Calculated properties

1. Sn on In's site with added H near the interface of amorphous HfO2 on amorphous In2O3, 6.6 Å into the amorphous In2O3 from interface 1: HISS (remark: one site in one model; shallow levels aren't counted) stable charge state q for any E_F in the a-In2O3 gap 2 e